formula, symmetry, case, method, remark, result
a Si dangling bond (backed by three O) near the interface of SiO2 on Si(001) (model 3), -, "3.6 Å into the amorphous SiO2 from interface 2, total charge 0, reaction: Si• + HCl → Si-Cl + H", RPBE, "one path at one site in one model; the released atom ends up bonded, not free; not checked against measurements", "E_IS − E(DB⁰) − E(HCl, gas) 0.16 eV; relative energy of the transition state (zero: separated neutral dangling bond and HCl gas molecule) 0.60 eV; reaction energy for infinitely separated reactants and products -0.04 eV"
gas-phase reaction BiCl2(OSiMe3) → BiCl2 + OSiMe3, -, -, a collision-limit estimate on CCSD(T)//PBE0-D3(BJ), not checked against measurements, upper-limit estimate of log10(k_∞ / s⁻¹) at T = 200 °C -17.2; upper-limit estimate of log10(k_∞ / s⁻¹) at T = 300 °C -10.7; upper-limit estimate of log10(k_∞ / s⁻¹) at T = 400 °C -6.2
"CH3CHCH adsorbate on Al3Ta(110), Al-terminated", -, -, r2SCAN+rVV10//rev-vdW-DF2, the same calculation in rev-vdW-DF2 missed its lab check, formation energy referenced to gas-phase CH4 and H2 2.92 eV
unsupported 5-cation-layer HfO2 (-111) slab cleaved from the monoclinic P21/c phase, -, "1×2 cell, bare", PBEsol on r2SCAN+rVV10 geometries, not checked against measurements, surface energy per unit area (mean of both faces) 1.18 J/m^2; ΔE_tot w.r.t. the bulk P21/c phase 320.3 meV per cation; magnitude of the vacuum-level step across the film 0.00 eV
Mo(110) surface with a 1/2 ML (2×1) oxygen overlayer in threefold sites, -, "surface Mo atom (bonded to 2 O and 10 Mo, and to O and C of the adsorbate; 0.9 Å below the adsorbate-free surface's top heavy atom) beside intact adsorbed CO2, coverage 0.89 per nm²", r2SCAN ΔSCF on r2SCAN+rVV10 geometries, -, "Mo 3d5/2 binding energy (referenced to the Fermi level, calibrated to one measured line) 228.51 eV; XPS chemical shift of Mo 3d5/2 from the substrate component 0.62 eV; initial-state term of ΔE_B(Mo 3d5/2) relative to the substrate line 0.74 eV; final-state relaxation term in BE(Mo 3d5/2) − BE(substrate Mo 3d5/2) -0.12 eV"
(10-14)-oriented NiCl2 surface, -, "reaction Ni(SMe2)2* + 2 Cl* → Ni vacancy + NiCl2(SMe2)2(g) at a top Ni atom (originally bonded to 5 Cl), 1.44 nm² cell", HSE06-D3(BJ)//r2SCAN+rVV10, not checked against measurements; another spin state is close in energy, desorption energy (E_des) of the etch product 2.78 eV
the aqueous cleavage of the Ge-Te bond of GeH2(OH)-TeGeH3 (a cluster model of GeTe) by H3PO4, -, "3 further explicit waters, etchant at 1 mol/L, direct path with no adduct", ωB97M-V/SMD//B3LYP-D4, this method missed its lab check; the change with temperature is unreliable; the vibrations don't confirm a saddle, ΔG‡ at 80 °C (maximum rise in G from the reactants or any prior minimum) 86.1 kJ/mol; log10 of the pseudo-first-order Eyring rate constant per bond in s⁻¹ at 80 °C and 1 mol/L etchant 0.1; ΔG‡ at 160 °C (maximum rise in G from the reactants or any prior minimum) 104.5 kJ/mol; log10 of the pseudo-first-order Eyring rate constant per bond in s⁻¹ at 160 °C and 1 mol/L etchant 0.4
O-vacancy defect in a-In-Ga-Zn-O of metal composition In:Ga:Zn = 3:1:1 (atomic), -, mean over O sites bonded to 1 In + 2 Zn, DFT-r2SCAN, a learned potential made the glass; not checked against measurements, "relative energy with respect to the average oxygen site, charge +2 -0.14 eV"
one Sr atom on free-standing monolayer 1H-WS2 with one S vacancy in the upper face, -, "where it lands from above, in a periodic sheet of 80 atoms", r2SCAN+rVV10, -, "HOMO level, with the atom-side vacuum level as zero -4.33 eV; lowest unoccupied level relative to vacuum on the atom side -3.59 eV"
"one Ti atom on suspended single-layer 1H-MoTe2 with two vertically aligned Te vacancies, one per face", -, -, RPBE on r2SCAN+rVV10 geometries, the same calculation in r2SCAN+rVV10 missed its lab check, "maximum binding energy over all sites, relative to the free atom (positive = bound) 4.45 eV; E_TS − E_free atom for penetration through the sheet -3.41 eV; lowest-energy-site energy with respect to an adatom on the pristine monolayer -3.01 eV; saddle-point energy for permeation through the sheet, relative to an adatom on the pristine sheet -1.98 eV"
YAu2, I4/mmm, r2SCAN structure, r2SCAN + SOC + Boltzmann transport with a constant mean free path, the same calculation in r2SCAN missed its lab check; the mean Hall coefficient's sign depends on the scattering that is assumed, "ordinary R_H at 295 K (H ∥ a, low-field limit, negative if electron-like) -1.39 ×10⁻¹⁰ m³/C; initial slope dρ_H/dB of the ordinary Hall resistivity at 295 K for B ∥ c (negative if electron-like) 3.07 ×10⁻¹⁰ m³/C; direction-averaged ordinary low-field Hall coefficient R_H at 295 K (negative for electrons) 0.098 ×10⁻¹⁰ m³/C"
amorphous InZnO_x (In/Zn = 2/1), -, "H atom (neighbours Zn at 1.72 Å (which has 4 O), In at 2.30 Å (6 O); nearest O at 2.40 and 2.52 Å) with the most spin in its sphere at interstitial H (charge 0; as H on metal; nearest metals Zn at 1.7 Å, In at 2.3 Å, Zn at 2.4 Å, Zn at 2.6 Å and In at 3.2 Å)", LAK on r2SCAN geometries, a learned potential made the glass; the structure isn't a minimum in HSE06; this form is never the stable one in HSE06, one-third of the trace of the ¹H hyperfine tensor 777 MHz; ¹H hyperfine coupling tensor principal component (smallest in magnitude) 775 MHz; principal value of A(¹H) with the second-largest magnitude 777 MHz; strongest principal hyperfine coupling to the hydrogen-1 nucleus 780 MHz